{"formula": "SiO2/Si(111) stack", "case": "Si atom (bonded to 1 O at 1.67 Å and 3 Si at 2.33 to 2.42 Å; 1.0 Å into the Si from the interface) in a stack", "xc": "r2SCAN ΔSCF on HSE06 geometries", "remark": "atoms' shifts narrowly missed their lab check; one small model of the interface; the frozen core made Si's shifts 12% too large in test molecules", "silicon 2p binding energy minus its average over the interior of the Si layer [eV]": 0.96}